{"compound": "(110) BaNi₂Si₂ surface", "space_group": "Cmcm", "system": "terminated by 2 Si over BaNi₂", "method": "r2SCAN", "tensile surface stress averaged over directions [N/m]": 1.0}
{"compound": "Y5MgCu4", "space_group": "P4/mmm", "system": "(101) surface, ending in Cu over Y and Cu", "method": "r2SCAN", "tensile surface stress averaged over directions [N/m]": 0.6}
{"compound": "(101̄1) AlAuS₂ surface", "space_group": "P6₃/mmc", "system": "terminated by half a layer of Al over S", "method": "r2SCAN", "tensile surface stress averaged over directions [N/m]": 0.2}
{"compound": "(110) In₁₁La₅Ni₆ surface", "space_group": "Cmmm", "system": "terminated by half a layer of In over La and Ni", "method": "r2SCAN", "tensile surface stress averaged over directions [N/m]": 1.2}
{"compound": "(110) vanadium surface", "space_group": "Pmma", "system": "terminated by half a layer of V over V", "method": "r2SCAN", "tensile surface stress averaged over directions [N/m]": 2.0}
{"compound": "(010) Sc₃Se₄ surface", "space_group": "Cmmm", "system": "terminated by half a layer of ScSe₂ over Sc₂Se₂", "method": "r2SCAN", "tensile surface stress averaged over directions [N/m]": 1.2}
{"compound": "(001) CaN₂Ti surface", "space_group": "Pmmn", "system": "terminated by Ca over N", "method": "r2SCAN", "tensile surface stress averaged over directions [N/m]": 2.3}
{"compound": "(130) Cu₂Se₃ surface", "space_group": "Fdd2", "system": "terminated by Cu over Se", "method": "r2SCAN", "tensile surface stress averaged over directions [N/m]": 0.5}
{"compound": "(0001) CNb₁₀Si₆ surface", "space_group": "P3̄1m", "system": "terminated by half a layer of Nb over Nb₃Si₃", "method": "r2SCAN", "tensile surface stress averaged over directions [N/m]": 2.3}
{"compound": "Zr5Si3N", "space_group": "P63/mcm", "system": "(10-10) surface, ending in Si over Zr", "method": "r2SCAN", "tensile surface stress averaged over directions [N/m]": 3.0}
{"compound": "(110) C49-titanium disilicide surface", "system": "terminated by Ti over Si", "method": "r2SCAN", "tensile surface stress averaged over directions [N/m]": 1.3}
{"compound": "(100) Heusler AlCo₂V surface", "system": "terminated by half a layer of Co over VAl", "method": "r2SCAN", "tensile surface stress averaged over directions [N/m]": 2.7}
{"compound": "(201) Al₃Pd₅ surface", "space_group": "Pbam", "system": "terminated by PdAl over Pd", "method": "r2SCAN", "tensile surface stress averaged over directions [N/m]": 2.5}
{"compound": "(001) NaORb surface", "space_group": "P4/nmm", "system": "terminated by Rb over O", "method": "r2SCAN", "remark": "The ionisation energy lies outside the usual range, so it may be wrong", "tensile surface stress averaged over directions [N/m]": 1.1}
{"compound": "(110) fluorite-type In₂Pt surface", "system": "terminated by In2Pt over In2Pt", "method": "r2SCAN", "tensile surface stress averaged over directions [N/m]": 1.2}
{"compound": "(111) GaLaOS₂ surface", "space_group": "Pbcm", "system": "terminated by GaS₂ over O", "method": "r2SCAN", "tensile surface stress averaged over directions [N/m]": 1.2}